{"formula": "γ-molybdenum monocarbide", "case": "at 5 gigapascals", "xc": "DFT (PBE)", "frequency of the lowest Γ-point optical mode (negative values denote imaginary frequencies) [cm^-1]": 539.8}